DFT results

crystal  space group  case  method  defect formation enthalpy ΔHf [eV]
ordered InP0.75As0.25  P3m1  neutral In vacancy (site 4 of 4), 32-atom simulation cell, with respect to the elemental phases  PET-MAD-S 1.6 (machine-learned potential)  4.33